First-principles data

hexagonal terbium hydroxide by r2SCAN => O–H nearest-neighbor distance 0.96 angstrom, Tb–O nearest-neighbor distance 2.42 angstrom
NaIn(IO₃)₄ (P2₁/c, No. 14) by r2SCAN+rVV10 => I–O nearest-neighbor distance 1.79 angstrom, In–O nearest-neighbor distance 2.13 angstrom, Na–O nearest-neighbor distance 2.24 angstrom
Ba₅GaSi₂ (I4/mcm, No. 140) by r2SCAN => first-neighbor distance r(Si–Si) 2.45 angstrom, Ba–Si nearest-neighbor distance 3.43 angstrom, Ba–Ga nearest-neighbor distance 3.69 angstrom
Ca₇Cu₃ (P6₃mc, No. 186) by r2SCAN => Ca–Cu nearest-neighbor distance 2.95 angstrom